| Formula | System | Theory | Remark | Result |
|---|---|---|---|---|
| monoclinic HfO2, space group P21/c, with Si substituted on 6.25% of the cation sublattice | on a (001) polar-phase template at +3% epitaxial strain, in its own energetically favored orientation, one Hf30Si2O64 quasirandom configuration | r²SCAN+rVV10 | - | mean q_B(Si) 3.29 e; mean q_B(Hf) 2.72 e; mean q_B(O) -1.38 e |
| Hf0.5Zr0.5O2:Si (Pca2₁, Si on 6.25% of cation sites) | (111)-oriented film at -1% biaxial strain, single Hf15Zr15Si2O64 special quasirandom structure | r²SCAN+rVV10 | - | mean q_B(Si) 3.30 e; mean q_B(Hf) 2.73 e; mean q_B(Zr) 2.69 e; mean q_B(O) -1.37 e |
| antipolar orthorhombic (Pbca) ZrO2 doped with 6.25 cat.% Si | on a (111) polar-phase template at -3% epitaxial strain, in its own energetically favored orientation, one Zr30Si2O64 quasirandom configuration | r²SCAN+rVV10 | - | mean q_B(Si) 3.29 e; mean q_B(Zr) 2.68 e; mean q_B(O) -1.36 e |
| P21/c-phase HfO2 with 12.5% Si on cation sites, the dopants filling adjacent cation planes in turn, with the plane normal along the polar phase's b axis | Hf28Si4O64 supercell, zero stress | r²SCAN+rVV10 | the monoclinic phase is strongly distorted | mean q_B(Si) 3.31 e; mean q_B(Hf) 2.73 e; mean q_B(O) -1.40 e |
| monoclinic HfO2, space group P21/c, with Si substituted on 12.5% of the cation sublattice | fully relaxed Hf28Si4O64 supercell, one special quasi-random structure | r²SCAN+rVV10 | the monoclinic phase is strongly distorted | mean q_B(Si) 3.31 e; mean q_B(Hf) 2.73 e; mean q_B(O) -1.40 e |
| orthorhombic Pca2_1 HfO2 doped with Si on 3.12% of the cation sites, with uncompensated vacancies on 3.12% of the O sites | fully relaxed Hf31SiO62 supercell, one special quasi-random structure | r²SCAN+rVV10 | - | mean q_B(Si) 3.30 e; mean q_B(Hf) 2.65 e; mean q_B(O) -1.38 e |
| P21/c HfO2 with 6.25% of the cations replaced by Si and 6.25% by Ce | fully relaxed Hf28Si2Ce2O64 supercell, one special quasi-random structure | r²SCAN+rVV10 | - | mean q_B(Si) 3.29 e; mean q_B(Hf) 2.72 e; mean q_B(Ce) 2.42 e; mean q_B(O) -1.37 e |
| antipolar orthorhombic (Pbca) Hf0.5Zr0.5O2 with Si on 6.25% of the cation sites | stress-free, one quasi-random Hf15Zr15Si2O64 cell | r²SCAN+rVV10 | - | mean q_B(Si) 3.27 e; mean q_B(Hf) 2.73 e; mean q_B(Zr) 2.69 e; mean q_B(O) -1.37 e |
| monoclinic (P21/c) ZrO2 with Si on 18.8% of the cation sites | stress-free, one quasi-random Zr26Si6O64 cell | r²SCAN+rVV10 | the monoclinic phase is strongly distorted; a more distorted form of the stress-free monoclinic phase is lower | mean q_B(Si) 3.30 e; mean q_B(Zr) 2.68 e; mean q_B(O) -1.40 e |
| monoclinic Hf0.5Zr0.5O2, space group P21/c, with Si substituted on 9.38% of the cation sublattice | fully relaxed Zr15Hf14Si3O64 supercell, one special quasi-random structure | r²SCAN+rVV10 | the monoclinic phase is strongly distorted | mean q_B(Si) 3.30 e; mean q_B(Hf) 2.73 e; mean q_B(Zr) 2.68 e; mean q_B(O) -1.38 e |
| antipolar orthorhombic (Pbca) HfO2 with Si on 9.38% of the cation sites | stress-free, one quasi-random Hf29Si3O64 cell | r²SCAN+rVV10 | - | mean q_B(Si) 3.29 e; mean q_B(Hf) 2.73 e; mean q_B(O) -1.39 e |
| monoclinic (P21/c) Hf0.5Zr0.5O2 with Si on 18.8% of the cation sites | stress-free, one quasi-random Hf13Zr13Si6O64 cell | r²SCAN+rVV10 | the monoclinic phase is strongly distorted | mean q_B(Si) 3.31 e; mean q_B(Hf) 2.72 e; mean q_B(Zr) 2.69 e; mean q_B(O) -1.41 e |